DFT results

NbMo₃N₄ in P-6m2, P-6m2 configuration, 6% heteroatomic pairs by PET-MAD-S 1.6 (machine-learned potential) -> energy relative to the P-6m2 order with 12% unlike pairs 2.471 meV/atom